DFT results

When the band of the O-C stretch of CH3 bonded to O (mixed with the Si-O stretch of O bonded to C and Si; skeletal bend at Si bonded to four O; 8 modes per cell) on α-cristobalite SiO$_2$(101) with a surface OCH$_3$ density of 4.9 nm⁻² (A$_{cell}$ = 1.6 nm²) is calculated with rev-vdW-DF2 (remark: such values missed their lab check in r2SCAN+rVV10), the intensity-weighted band centre (harmonic) is 1102 cm⁻¹.

We ran PBEsol on the band of the antisymmetric C-H stretch of CH3 bonded to C (mixed with the antisymmetric C-H stretch of CH3 bonded to N; 8 modes per cell) at the reacting site after the step Hf(NEtMe)4 → Hf(NEtMe)3* + NEtMe* on bare buckled-dimer Si(100)-p(2×2) surface (A$_{cell}$ = 1.2 nm²) (remark: the product may have lower forms) and found that its intensity-weighted band centre (harmonic) is 3014 cm⁻¹.